compound & symmetry & system & method & remark & result \\
\hline
Hf2N2Te & Immm & - & DFT-PBEsol & - & bulk elastic modulus 123 GPa \\
Ca$_3$Tl$_3$SeS$_2$Cl$_3$ & Cm & [100] axis strained by +2%, remaining dimensions unchanged & r2SCAN+rVV10 & - & strain energy E$_s$ 1.822 meV atom⁻¹; uniaxial tensile stress (negative in compression) 1.032 GPa \\
pentacopper silicide & R32 & in the unit cell of Cu$_5$Ge & DFT-PBEsol & - & lowest optical phonon frequency at Γ (imaginary shown as negative) 97.52 cm-1 \\
BaSiSe$_3$ & C2/m & - & DFT-PBEsol & doubtful & electron effective mass 0.70 m0 \\